crystal & space group & case & functional & remark & ³³S Fermi contact hyperfine coupling [MHz] & anisotropic ³³S hyperfine parameter b (A∥ = a + 2b) [MHz] \\
\hline
Ge & - & defect pair of a substitutional In impurity and a substitutional S impurity, at the measured lattice, charge 0, spin 1/2, about C3v symmetry, nucleus: S with 3 Ge at 2.47 to 2.48 Å and 1 In at 2.65 Å, part of the defect, 2.47 Å from the atom with the most spin & r2SCAN on HSE06 geometries & the cell is far too small for this state; sensitive to the k-mesh; the isotropic part lacks core polarization & 245 & 4.26 \\
wurtzite ZnO & P63mc & Cu on Zn's site next to S on O's site, charge +1, spin 1, about Cs symmetry, nucleus: S with 1 Cu at 2.24 Å and 3 Zn at 2.29 Å, part of the defect, 2.24 Å from the atom with the most spin & DD-PBE0 on HSE06 geometries & the isotropic part lacks core polarization & 15.6 & 19.5 \\
quartz (SiO2) & P3_221, trigonal & defect pair of a S-for-O substitution and a Si-site vacancy, charge -1, spin 1/2, about C1 symmetry, nucleus: S with 1 O at 1.63 Å and 1 Si at 2.26 Å, part of the defect and with the most spin & HSE06 & this charge is never the stable one; the isotropic part lacks core polarization & 74.6 & 64.9 \\
AlN & - & defect pair of a S-for-N substitution and a Zn-for-Al substitution, charge +1, spin 1/2, about Cs symmetry, nucleus: S with 3 Al at 2.19 to 2.27 Å and 1 Zn at 2.23 Å, part of the defect, 3.22 Å from the atom with the most spin & r2SCAN on HSE06 geometries & the isotropic part lacks core polarization & 2.75 & 4.54 \\
Si & - & defect pair of a substitutional In impurity and a substitutional S impurity, charge 0, spin 1/2, about C3v symmetry, nucleus: S with 3 Si at 2.38 to 2.39 Å and 1 In at 2.69 Å, part of the defect, 2.38 Å from the atom with the most spin & DD-PBE0 on HSE06 geometries & probably depends on the cell's size; the isotropic part lacks core polarization & 225 & 2.05 \\
monoclinic Ga2O3 & - & defect pair of a Mg-for-Ga substitution and a S-for-O substitution, charge 0, spin 1/2, on the O site with 3 Ga at a mean 1.91 Å and the Ga site with 6 O at a mean 2.00 Å, about C1 symmetry, nucleus: S with 2 Ga at 2.21 to 2.33 Å, 1 O at 2.49 Å and 1 Mg at 2.55 Å, part of the defect and with the most spin & r2SCAN on HSE06 geometries & this charge is never the stable one; the isotropic part lacks core polarization & 80.7 & 58.9 \\
monoclinic HfO2 & P2_1/c, monoclinic & defect pair of a S-for-O substitution and a W-for-Hf substitution, charge 0, spin 1, on the O site with 3 Hf at a mean 2.08 Å, about C1 symmetry, nucleus: S with 1 W at 2.28 Å and 2 Hf at 2.39 to 2.53 Å, part of the defect, 2.28 Å from the atom with the most spin & PBEsol on HSE06 geometries & the isotropic part lacks core polarization & -3.81 & -1.43 \\